First-principles data

## Ge$_{3}$Si$_{11}$ in R3m, no. 160, ε_[1$\bar{1}$00] = +1.6%, uniaxial
Tersoff (force field) results
lowest optical phonon at the zone centre (negative if imaginary): 54.43 cm⁻¹

## Al$_{4}$C$_{2}$SSe in I$\bar{4}$, no. 82
r²SCAN+rVV10 results
mean electron mass: 0.31 electron masses

## SnSi3 in Pmmn, -1.5% biaxial strain in the (010) plane
evGW0@r²SCAN results
calculated smallest direct gap: 0.797 eV

## Al$_{2}$Pt$_{2}$LuMg in P$\bar{3}$m1, no. 164
r²SCAN+rVV10 results
volume: 17.4 Å³ per atom

## BaMgAl3 in I-4m2, +1% uniaxial strain along [100]
DFT-r2SCAN results
density of states within about 0.2 eV of the Fermi level: 0.351 states/eV per atom
energy relative to the unstrained cell: 0.567 meV/atom
uniaxial stress, positive in tension: 0.738 GPa

## BeCd2O3 in Imm2
DFT-r2SCAN results
remark: without LO-TO splitting
top optical phonon: 762 cm⁻¹

## TiF in R$\bar{3}$m, no. 166, -1% (0001) biaxial strain
HSE06+D3(BJ) results
density of states within about 0.2 eV of the Fermi level: 0.240 states/eV per atom
mean Fermi velocity: 1.525 10⁵ m/s
energy relative to the unstrained cell: 2.501 meV/atom
mean in-plane stress, positive in tension: -3.252 GPa

## AuCuHgSiS4 in I-4
r²SCAN+SOC results
energy of formation: -0.38 eV per atom

## Zn$_{3}$PbSe$_{2}$Te$_{2}$ in Amm2, no. 38, with the lattice vectors of PbCd$_{3}$Se$_{2}$Te$_{2}$
DFT-PBEsol results
remark: doubtful
mean electronic relative permittivity: 10.42
long-wavelength refractive index (mean over directions): 3.228

## Sc$_{3}$YO$_{8}$ in Cm, no. 8, -1.6% (010) biaxial strain
r²SCAN0 results
calculated band gap: 6.50 eV

## ordered AlP$_{0.5}$As$_{0.5}$ in R3m, no. 160, +2.25% (0001) biaxial strain
PBEsol on HSE06 bands+SOC results
electron mobility at 300 K (mean over directions): 390.6 cm²/(V s)
electron mobility at 300 K (in the strained plane, on average): 433.9 cm²/(V s)
electron mobility at 300 K (normal to the strained plane): 303.9 cm²/(V s)
hole mobility at 300 K (normal to the strained plane): 453.4 cm²/(V s)

## InZnPtMg in F$\bar{4}$3m, no. 216
PET-OMAD-S (machine-learned potential) results
remark: without LO-TO splitting
top optical phonon: 241 cm⁻¹

## V$_{2}$N in Pnnm, no. 58
DFT-HSE06 results
density of states within about 0.2 eV of the Fermi level: 0.443 states/eV per atom
shear modulus (Hill average): 157.1 GPa
Young's modulus (Hill average): 400.8 GPa
Poisson's ratio (Hill average): 0.276
longitudinal speed of sound in a polycrystal: 8.920 km/s
transverse speed of sound in a polycrystal: 4.963 km/s

## TiAu2 in I4/mmm, +1.2% biaxial strain in the (100) plane
DFT-r2SCAN results
remark: without LO-TO splitting
top optical phonon: 213 cm⁻¹

## Ga$_{2}$Sr$_{3}$O$_{6}$ in I4/mmm, no. 139
DFT (LDA) results
mean electron mass: 0.37 electron masses

## anti-Ruddlesden–Popper Bi$_{2}$Ca$_{4}$O
HSEsol results
volume: 25.7 Å³ per atom